COH* → OH* + C* on O-precovered Ru(0001) (9.8 O/nm²) (in-plane cell area 1.02 nm²) was studied in harmonic transition-state theory on RPBE//rev-vdW-DF2 (remark: the barrier may be too high, as the path starts above the reactants' lowest state), where its log10(k_f/s⁻¹) at 200 °C equals -11.4, its log10(k_f/s⁻¹) at 300 °C equals -7.1, its log10(k_f/s⁻¹) at 400 °C equals -4.1 and its log10 of the reverse rate coefficient in s⁻¹ per surface site at 300 °C, for unit coverages of the reacting species equals 3.9. Within harmonic transition-state theory on RPBE//rev-vdW-DF2, the reaction Mo((CH3)3CN)2Cl2* → Mo((CH3)3CN)Cl2* + (CH3)3CN* on Mo(110) (remark: the barrier may be far too high, as the path may not begin at the reactant's lowest pose; it probably has a faster way to split; further bonds break past the saddle) is found to have a log10(k_f/s⁻¹) at 200 °C of 3.7, a log10(k_f/s⁻¹) at 300 °C of 5.1, a log10(k_f/s⁻¹) at 400 °C of 6.0 and a reactive sticking coefficient at 300 °C (log10) of 0.0. Within harmonic transition-state theory on rev-vdW-DF2, the reaction Ir(EtCp)(cod)* → Ir(cod)* + (EtCp)* on Ir(211) (cod: 1,5-cyclooctadiene) (remark: this method missed its lab check on barriers) is found to have a log10(k_f/s⁻¹) at 200 °C of 8.0, a log10(k_f/s⁻¹) at 300 °C of 9.0, a log10(k_f/s⁻¹) at 400 °C of 9.7, a log10 of the reverse rate coefficient in s⁻¹ per surface site at 300 °C, for unit coverages of the reacting species of -7.1 and a reactive sticking coefficient at 300 °C (log10) of 0.0. the reaction Al(CH3)3* → Al(CH3)2* + CH3* on Rh(111) was studied in harmonic transition-state theory on rev-vdW-DF2 (remark: this method missed its lab check on barriers), where its log10(k_f/s⁻¹) at 200 °C equals 12.2, its log10(k_f/s⁻¹) at 300 °C equals 12.2, its log10(k_f/s⁻¹) at 400 °C equals 12.2, its log10 of the reverse rate coefficient in s⁻¹ per surface site at 300 °C, for unit coverages of the reacting species equals 9.6 and its reactive sticking coefficient at 300 °C (log10) equals 0.0.